Simulation summary

Formula  Symmetry  Method  Remark  Result
Mg2GaSn3  P4/mmm  r²SCAN  elastically unstable  crystal density 5.61 g/cc
monoclinic Ba₂SiSe₄  P2₁/m, No. 11  r²SCAN + SOC  -  magnitude of the valence-band spin splitting 0.00 meV; linear spin-splitting coefficient for holes 0.00 eV Å; spin splitting of the conduction band 0.00 meV; conduction-band spin-splitting constant α 0.00 eV Å
orthorhombic LiBa₂AlGe₂  Ibam, No. 72  r²SCAN  -  total solar absorptance of an opaque surface 57 %; visible transmittance T_vis at a film thickness of 10 nm 25 %; width of the hyperbolic frequency range 0.00 eV; average interband dielectric loss factor ε″ over the 800–2500 nm band 7.0
C28H14F10N4  P-1  r²SCAN + SOC  -  magnitude of the valence-band spin splitting 0.00 meV; linear spin-splitting coefficient for holes 0.00 eV Å; spin splitting of the conduction band 0.00 meV; conduction-band spin-splitting constant α 0.00 eV Å